Calculated properties

Task: estimate the dielectric-dependent range-separated hybrid r2SCAN result for molybdenum adatom on a free-standing trigonal-prismatic (2H) MoSe$_{2}$ monolayer (remark: a charge is only barely stable).
Answer: q$_{max}$ (stable charge states) 1 e and lowest thermodynamically stable charge state -2 e

Q: What does r2SCAN on r2SCAN+rVV10 geometries give for a surface O atom (bonded to 2 Al; 2.2 Å below the adsorbate-free surface's top heavy atom) beside reacted MoF6 (split into F5MoO (with O from the slab, with no bond to the surface) and F (on Al)) on amorphous Al$_{2}$O$_{3}$ surface at a coverage of 7.2 OH per nm² (areal coverage of 0.90 per square nanometer) (remark: one small patch, and a learned potential made the glass; the surface is metastable, as it has a lower form; includes a rearrangement of the slab; other products may be lower)?
A: The Bader charge on O in the ground state is -1.62 e and the Bader charge of O with the core hole (hole charge included) is -0.88 e.

Task: estimate the ωB97M-V/SMD//B3LYP-D4 with 12 explicit outer waters plus a DLPNO-CCSD(T) correction found without them result for the aqueous equilibrium [VO2(H2O)4]⁺ ⇌ [VO(OH)3] + 2 H2O + H⁺ (remark: the same calculation in ωB97M-V/SMD missed its lab check; the method's mean absolute error on like measurements is 1.9 log units; a large T1 diagnostic).
Answer: acid ionization constant (pK_a) at 25 °C 9.9

Q: What does ωB97M-V/C-PCM//B3LYP-D4 give for the aqueous cleavage of the Si-Br bond of Si(SiH3)3-Br (a cluster model of silicon after a halogen's etch) by HF2⁻ (3 further explicit waters, etchant at 1 mol/L, associative path) (remark: this method missed its lab check)?
A: The ΔG$_{IM}$ relative to the sum of the isolated reactants (adduct intermediate, T = 25 °C) is -31.8 kJ mol⁻¹ and the product-complex free energy at 25 °C, referenced to the free reactants is -42.9 kJ mol⁻¹.

Q: What does r²SCAN give for an In atom (neighbours O at 2.12, 2.12, 2.15, 2.30, 2.33 and 2.42 Å; nearest metal In at 3.18 Å; 2.7 Å from the defect) at interstitial H (charge +1; as a hydroxyl; nearest metals In at 2.6 Å, Zn at 2.6 Å, In at 2.7 Å, In at 2.8 Å and Ga at 3.2 Å) in amorphous multicomponent oxide with In, Ga and Zn cations in a mole ratio of 4:1:1 (remark: such values missed their lab check, which had only other elements; a learned potential made the glass)?
A: The ¹¹⁵In NMR quadrupolar coupling parameter C_Q is -233 MHz and the electric field gradient asymmetry parameter is 0.72.

Task: estimate the HSE06//r2SCAN+rVV10 result for a rearranged OH-bearing amorphous SiO$_{2}$ surface at an adsorbed HCl coverage of 0.7 nm⁻² (periodic surface cell, 1.45 nm² in area) (remark: one patch of a glass that a learned potential made).
Answer: vacuum-level shift ΔE$_{vac}$ from the unmodified surface, with the slab-interior potential as reference 0.28 eV

Q: What does GGA-PBEsol give for Zr5Ge3 (space group P63/mcm) (r2SCAN structure)?
A: The Sharvin conductance per unit area through the (0001) plane is 0.353 ×10¹⁵ S/m², the Sharvin conductance per unit area through the (10$\bar{1}$0) plane is 0.238 ×10¹⁵ S/m², the Sharvin conductance per unit area through the (11$\bar{2}$0) plane is 0.240 ×10¹⁵ S/m² and the Sharvin conductance per unit area through the (10$\bar{1}$1) plane is 0.329 ×10¹⁵ S/m².

Q: What does RPBE//r2SCAN+rVV10 give for the removal of one surface atom as AlBr3(g) on Al(111) slab, initially bare, with Br surface coverage of 7.3 atoms per square nanometre (periodic surface cell, 0.83 nm² in area) (remark: not checked against measurements; a rebuilt layer, which a real surface needn't reach; an upper bound)?
A: The ΔE$_{rem}$ (minimum over sites found, any ligands supplied by the surface) is 0.25 eV.

Q: What does LDA on r2SCAN geometries give for shear displacement of 1/3[1$\bar{1}$00] across the (0001) slip plane in Ti (space group No. 194) (2% in-plane biaxial compression) (remark: not checked against measurements)?
A: The unstable stacking fault energy γ$_{usf}$ with relaxation only normal to the slip plane is 372 mJ/m² and the GSFE at full slip (normal relaxation only) is 318 mJ/m².

Task: estimate the r2SCAN on HSE06 geometries result for the V$_\text{N}$ defect in N$_{2}$OSi$_{2}$ (space group No. 36) (charge +2, spin 1/2, about C1 symmetry, nucleus: Si with 1 O at 1.67 Å and 3 N at 1.71 to 1.72 Å, 5.17 Å from the atom with the most spin) (remark: this charge is never the stable one).
Answer: net spin within the atom's Voronoi cell 0.004 electrons

Q: What does harmonic transition-state theory on RPBE//rev-vdW-DF2 give for dissociation of adsorbed CH$_{3}$N into CH$_{3}$* and N* on Si-terminated TaSi$_{2}$(10$\bar{1}$2) (remark: the surface itself rearranges)?
A: The log10 of the forward rate constant in s⁻¹ at 200 °C is -4.1, the log10 of the forward rate constant in s⁻¹ at 300 °C is -0.9, the log10 of the forward rate constant in s⁻¹ at 400 °C is 1.3 and the log10 of the backward rate constant in site⁻¹ s⁻¹ at 300 °C and unit coverages is -4.1.

Q: What does ωB97M-V//ωB97X-D3(BJ) give for the gas-phase dissociation NiCl2(py)⁻ → NiCl(py) + Cl⁻ (py: pyridine) (remark: not checked against measurements; an electronic state is unsure)?
A: The ΔE of dissociation at 0 K is 1.68 eV.

Q: What does r²SCAN give for a single O atom inserted into amorphous TiSi (in one cell, at the highest saddle of the easiest endless path, with nearby atoms Si 1.70, Ti 2.05, Ti 2.21, Ti 2.44 Å away, without zero-point energy) (remark: not checked against measurements; a most stable site has a host atom moved to another place, and a lower one may have been missed; for H in metallic glasses such barriers are mostly above the measured ones; a learned potential made the glass)?
A: The activation energy for diffusion is 2.17 eV.

Q: What does rev-vdW-DF2 give for CH$_{3}$CHCHCCH on Al/Ir-terminated IrAl(110)?
A: The change in zero-point energy upon adsorption is 0.05 eV, the net QTAIM charge on the adsorbate is -1.03 e, the adsorption-induced work function change at a coverage of one adsorbate per 1.02 nm² is -0.74 eV and the maximum harmonic vibrational wavenumber of the adsorbate is 3024 1/cm.

Task: estimate the harmonic transition-state theory on RPBE//rev-vdW-DF2 result for CH$_{3}$CH* decomposition to CH$_{3}$* + CH* on an Si-terminated PtSi(011) slab with axes labelled so that b < a < c (remark: the surface itself rearranges).
Answer: log10 of the backward rate constant in site⁻¹ s⁻¹ at 300 °C and unit coverages -7.3

Q: What does r2SCAN+rVV10//rev-vdW-DF2 give for the reaction SiH* → H* + Si* on Ru/Si-terminated CsCl-type RuSi(110) (remark: not checked against measurements)?
A: The ΔE of reaction with adsorbates at infinite separation is 0.28 eV.

Q: What does r2SCAN+rVV10 give for the reaction [C5H13O2Si]* + Ru(tmm)(CO)3 → [C5H13O2Si]Ru(tmm)(CO)2* + CO (Ru(tmm)(CO)3 = tricarbonyl(trimethylenemethane)ruthenium) at a full inhibitor layer of trimethoxy(propyl)silane (bound by Si(nPr)(OMe)3 + H* → SiC5H13O2* + CH4O; 1.8 per nm²) on TiN(111), with a full layer of O in the places of the next N, and H on one O in three (1.62 nm² cell)?
A: The length of the reacting Ru–O bond in the transition-state structure is 2.91 Å and the length of the reacting Ru–C bond in the transition-state structure is 2.92 Å.

Task: estimate the ωB97M-V/SMD//B3LYP-D4 result for aqueous-phase scission of the molybdenum–oxygen bond in MoO$_{2}$(OH)-OMoO$_{2}$OH (a molecular model for MoO$_{3}$) by H$_{2}$O$_{2}$ (whose oxygen–oxygen bond stays intact) (microsolvated by 3 extra waters, 1 mol/L etchant, metal binds the entering ligand first) (remark: this method missed its lab check; the metal has fewer neighbors than in many solids, so may react far more easily than its film; the metal may hold too few waters; ωB97M-V's barriers on metals are below measured ones; forms with a further bridge, which can be much lower, were left out).
Answer: activation free energy at 25 °C (largest rise from the reactants or any earlier minimum) 54.2 kJ mol⁻¹ and per-bond log10 TST rate (rate in s⁻¹) for 1 M etchant at T = 25 °C 3.3

Task: estimate the r2SCAN ΔSCF on r2SCAN+rVV10 geometries result for a C atom (bonded to H, 2 C and Zr; C-C 1.41 to 1.42 Å, C-Zr 2.56 Å; one of 4 alike) of gaseous methoxo(methyl)bis(methylcyclopentadienyl)zirconium (Zr(MeCp)2Me(OMe)) (isolated molecular species) (remark: its lab check passed, but lacked some of these elements).
Answer: C 1s binding energy (referenced to the vacuum level, calibrated to one measured line) 289.75 eV, C 1s XPS peak shift in binding energy, referenced to C with 4 bonded H neighbours in CH$_{4}$ vapour -1.09 eV, initial-state contribution to the C 1s core-level shift relative to C bonded to 4 H in gas-phase CH$_{4}$ 0.64 eV and final-state term of ΔBE(C 1s) vs. gas-phase CH$_{4}$ (reference C bonded to 4 H) -1.73 eV

Task: estimate the DFT-LDA result for a 5-layer stack of GaSe in AbbA BccB CaaC AbbA BccB stacking (site order: bottom to top, uppercase = anion) (remark: not checked against measurements).
Answer: average electrostatic potential at the atoms of layer 2 relative to those of layer 1 (layers numbered from the bottom) -20.3 mV, average electrostatic potential at the atoms of layer 3 relative to those of layer 2 (layers numbered from the bottom) -28.8 mV, average electrostatic potential at the atoms of layer 4 relative to those of layer 3 (layers numbered from the bottom) -30.6 mV and average electrostatic potential at the atoms of layer 5 relative to those of layer 4 (layers numbered from the bottom) -41.5 mV

Q: What does rev-vdW-DF2//r2SCAN+rVV10 give for the reaction O-H* + Zr(NEtMe)4 → O-Zr(NEtMe)3* + HNEtMe (first ligand exchange) on hydroxylated monoclinic ZrO2(-111), with 4.5 bridging OH per nm² (1.33 nm² cell) (remark: not checked against measurements)?
A: The adsorption energy of the reactant before it reacts (negative values mean binding) is -1.75 eV, the E(separated products) − E(separated reactants) is -1.99 eV, the reaction energy at the most stable site found, from separated reactants to separated products is -2.69 eV, the reaction energy ΔE, separated reactants → adsorbed products (before desorption) is -2.51 eV and the energy of desorption of the gaseous product is 0.52 eV.

Task: estimate the RPBE result for γ-BeCu (remark: not checked against measurements).
Answer: Sharvin conductance per unit area through the (001) plane 1.11 ×10¹⁵ S/m², Sharvin conductance per unit area through the (110) plane 1.12 ×10¹⁵ S/m², Sharvin conductance per unit area through the (111) plane 1.19 ×10¹⁵ S/m² and ballistic conductance per area, mean over all planes 1.14 ×10¹⁵ S/m²

Task: estimate the ωB97M(2)//PBE0-D3(BJ) result for the gas-phase reaction AlMe2(NiPr2) → AlMe2(NHiPr) + propene (remark: not checked against measurements).
Answer: ΔH$_{rxn}$ at 298 K 59.9 kJ mol⁻¹

Q: What does r2SCAN on r2SCAN+rVV10 geometries give for Gd substituting for Al at the 180° domain wall on (10$\bar{1}$0) in wurtzite AlN (IDB*-type inversion domain wall (zigzag), defect in the 0 charge state, areal defect density 1/93 Å⁻²) (remark: not checked against measurements)?
A: The defect–domain-wall binding energy (positive = attractive) is 0.037 eV and the unsigned energy difference of the defect between the two domains is 0.000 eV.

Q: What does r2SCAN-D4//ωB97X-D3(BJ) give for the gas-phase dissociative ionization e⁻ + Fe(CO)4(NCMe) → Fe(CO)4 + MeCN⁺ + 2 e⁻ (NCMe: acetonitrile) (remark: not checked against measurements; the double hybrid and the other functionals disagree; a ground state's spin is unsure)?
A: The reaction threshold energy from thermochemistry at 0 K is 12.83 eV.

Q: What does LAK on r2SCAN geometries give for a Zn atom (neighbours O at 1.93, 1.94, 2.05 and 2.38 Å; nearest metal In at 3.01 Å; 1.83 Å from the defect) at an O vacancy (charge +1; the missing O was bonded to 1 In and 3 Zn; nearest metals Zn at 1.8 Å, In at 2.0 Å, Zn at 2.5 Å, Zn at 2.8 Å and Zn at 3.7 Å) in amorphous In-Ga-Zn oxide (In:Ga:Zn = 5:1:6) (remark: a learned potential made the glass; it may ionize in a larger cell; this form is never the stable one in HSE06)?
A: The s-like net spin within the atom's PAW radius is 0.019 electrons, the p component of the local spin magnetization in the PAW sphere is 0.028 electrons and the local d spin magnetization in the PAW sphere is 0.013 electrons.

Task: estimate the r²SCAN result for interstitial H (charge 0; as H on metal; nearest metals Zn at 1.8 Å, Zn at 1.8 Å, Zn at 2.6 Å, Zn at 2.7 Å and Zn at 3.1 Å) in amorphous GaZnO_x (Ga/Zn = 1/5) (remark: not checked against measurements; a learned potential made the glass; the structure isn't a minimum in HSE06; this form is never the stable one in HSE06).
Answer: rms width of the whole ESR spectrum from In, Ga and H hyperfine coupling 11.2 mT, RMS field spread σ$_{B}$ of the whole In, Ga and H EPR hyperfine pattern about its center of gravity (largest single-nucleus contribution excluded) 0.8 mT and PR_spin (fraction of cell, ≈150 atoms) 0.072

Task: estimate the r2SCAN+rVV10 result for the etch step (*Ge)(*GeH)(*Si)SiF + HF(g) → (*Ge)(*GeH)SiF2 + *SiH (HF breaking the Si-Si back bond) on Si$_{0.5}$Ge$_{0.5}$(100)(2×1) with two H per dimer (one on each atom) (reactant geometry at Si: r(Si–F) = 1.61, r(Si–Si) = 2.36, r(Si–Ge) = 2.40 and 2.46 Å, scissile bond 2.36 Å, A$_{cell}$ = 1.22 nm²) (remark: one random arrangement of the alloy).
Answer: Si-F distance at the transition state (a bond that the reaction forms) 1.96 Å, Si-H distance at the transition state (a bond that the reaction forms) 1.73 Å, fluorine–hydrogen separation in the transition state for the bond that breaks 1.24 Å, scissile Si–Si bond length in the transition-state geometry 2.68 Å and lower limit of the transition-state imaginary vibrational frequency 914 1/cm

Q: What does GGA-PBEsol give for a 5-atom Ru cluster on Cu(111) (lowest form found, unreacted with the surface) (remark: the same calculation in r2SCAN+rVV10 missed its lab check; its magnetic state differs between methods)?
A: The island binding energy per atom with respect to well-separated adatoms (> 0 if bound) is 1.81 eV, the energy required to detach a single atom from the cluster onto the bare surface as an isolated adatom is 1.70 eV, the formation energy per atom relative to the bulk metal is 2.09 eV, the cluster binding energy per atom with respect to atoms in vacuum (> 0 if bound) is 5.68 eV and the energy required to break up into separate 3- and 2-atom clusters on the surface is 2.63 eV.

Q: What does r2SCAN-D4/SMD//B3LYP-D4 give for the aqueous cleavage of the In-Sb bond of In(OH)2(H2O)-SbH2 (a cluster model of InSb) by H3PO4 (3 further explicit waters, etchant at 1 mol/L, a path on which the metal first binds the new group) (remark: this method missed its lab check; the change with temperature is unreliable; the metal has fewer neighbors than in many solids, so may react far more easily than its film; the metal may hold too few waters; ωB97M-V's barriers on metals are below measured ones)?
A: The per-bond log10 TST rate (rate in s⁻¹) for 1 M etchant at T = 80 °C is -4.1 and the per-bond log10 TST rate (rate in s⁻¹) for 1 M etchant at T = 160 °C is -0.9.

Task: estimate the r²SCAN result for Si at the coincidence interface of Mo(110) with β-Si3N4(0001) (substituting on the most compressed Mo site, one solute atom per 1.05 nm², matched at 15:2 surface cells, rotated by 19.5°, Si3N4 strained by 3.6% and 1.5%) (remark: not checked against measurements; an idealized interface, with no sites tried inside the Si3N4).
Answer: E$_{seg}$ vs. substitutional solute in bulk Mo (E$_{seg}$ < 0: segregation favored) 1.08 eV

Task: estimate the ωB97M-V//ωB97X-D3(BJ) result for gaseous AlH(tBu) (name: (tert-butyl)hydridoaluminium).
Answer: energy of the relaxed cation relative to the cation at the neutral geometry -0.70 eV and ΔE for anion relaxation from the neutral equilibrium structure -0.32 eV